First-principles data

* ordered In₀.₇₅Ga₀.₂₅P in P4̄3m: PBEsol band gap temperature coefficient near 300 K at fixed lattice -0.205 meV/K, electronic part of the relative permittivity from the PBEsol functional 11.2, PBEsol static relative permittivity ε_r 14.1, PBEsol mean polar optical phonon energy 42 meV
* Mg3ZnO4 in Pm-3m: r2SCAN formation energy from the elements -2.6 eV/atom
* wurtzite ZnS in P63mc: r2SCAN vibrations' share of the magnesium compound's zinc blende above its rock salt, at 1000 K 9 meV per formula unit
* AlN in F-43m: r2SCAN CBM effective mass 0.38 m_e
* LiEuN (lithium europium nitride) in P4₂/mmc, low: 30, high: 60, field: 5: UppASD average −ΔS_M (30–60 K, μ₀ΔH = 5 T) 6.9 J/(kg K), maximum isothermal entropy change for a 0–5 T field change 17.1 J/(kg K), T_C^MC 83 K
* MgZnS2 in P-4m2: r2SCAN calculated E_g^dir 3.23 eV
* rhombohedral caesium germanium chloride in R3m: r2SCAN density 3.19 g cm⁻³, cohesive energy 3.23 eV/atom; vs measured: CsGeCl3 (hexagonal): density 3.15 g/cm³ (298 K)
* Pb-Bi compound Pb₃Bi in Pm3̄m, mu star: 0.09: PBEsol logarithmic average phonon frequency ω_log 4.8 meV